| crystal | symmetry | case | functional | remark | result |
|---|---|---|---|---|---|
| Ni₂TiZrGe₄ | P4mm | - | DFT (LDA) | - | N(E) within ~0.2 eV of EF 0.667 states/eV per atom |
| ordered Sc₀.₅Ga₀.₅N | P3m1 | -1.5% uniaxial strain along [1-100] | DFT-PBEsol | - | calculated energy band gap 2.2 eV |
| dihafnium nitride (Hf₂N) | Pnnm | - | DFT-PBEsol | - | room-temperature resistivity 27 μΩ cm |
| AlCuAgPt | P4₂/mmc | - | DFT (r2SCAN) | - | V/N 14 A^3/atom |
| strontium disilicide (SrSi₂) | P-3m1 | - | hybrid DFT (HSE06) | - | N(E) within ~0.4 eV of EF 0.146 states/eV per atom |
| BaGa2Sb | P4mm | - | PET-OMat-S (machine-learned potential) | - | V/N 31 A^3/atom |
| tin niobate (SnNb₂O₆) | C2/c | -3.6% uniaxial strain along [100] | r2SCAN+D3(BJ) | without LO-TO splitting | top zone-centre optical mode 897 cm^-1 |
| Ba₂TlCsBr₆ | R3 | - | DFT-PBEsol | - | G_VRH 3.80 GPa; E_Hill 10.51 GPa; elastic tensor component C11 23.85 GPa; elastic tensor component C12 16.44 GPa; elastic tensor component C13 12.64 GPa |